When the reaction MoCl5 → MoCl4* + Cl* at a full inhibitor layer of diethyl disulfide (bound by Et2S2 → 2 C2H5S*; 2.8 per nm²) on bare TiN(100) surface (1.78 nm² supercell) is calculated with r2SCAN+rVV10 (remark: not checked against measurements; the top may be a constrained point on the way into the layer), the transition-state energy referenced to the reactants at infinite separation is -1.07 eV and the ΔE‡ shift of the TS level by the inhibitor (inhibited − uninhibited, best site on each) is 4.56 eV.
When the reaction [C6H5FN]* + HfCl4 → Cl* + [C6H5FN]HfCl3 at a full inhibitor layer of FC6H4NH2 (bound by FC6H4NH2 → C6H5NF* + ½ H2; 5.4 per nm²) on Cu(111) (clean surface) (1.48 nm² supercell) is calculated with optB88-vdW//r2SCAN+rVV10 (remark: not checked against measurements; a surface atom is drawn up, over an unknown barrier), the reaction energy from the separated reactants to the separated products is 1.81 eV.
We ran transition-state theory on ωB97M-V//r2SCAN+rVV10 on the reaction O-H* + MoCp2H2 → O-MoH(C5H5)2* + H2 (MoCp2H2 = bis(cyclopentadienyl)dihydridomolybdenum) on a-HfO2 with an OH site density of 6.7 sites/nm² (10 Pa gas pressure, 1.19 nm² cell) (remark: r2SCAN+rVV10 missed its lab check on sticking probabilities; one patch of a glass that a learned potential made; with estimated vibrations) and found that its log10 of the net rate per site in s⁻¹ at 150 °C, ignoring competing reactions is -14.3, its log10 of the net rate per site in s⁻¹ at 250 °C, ignoring competing reactions is -9.1, its log10 of the net rate per site in s⁻¹ at 350 °C, ignoring competing reactions is -7.2 and its log10 of the net rate per site in s⁻¹ at 450 °C, ignoring competing reactions is -6.1.
When the reaction Cl* + Si3H8 → SiH3* + SiH2(SiH3)Cl on Si0.5Ge0.5(100)-(2×1) slab with one Cl adsorbed on each atom of the surface dimers (1.22 nm² supercell) is calculated with ωB97M-V//r2SCAN+rVV10 (remark: not checked against measurements; one random arrangement of the alloy), the ΔE_rxn (separated reactants → adsorbed products) is -1.10 eV, the reaction energy from the separated reactants to the separated products is -0.74 eV and the E_des of the gaseous product is 0.36 eV.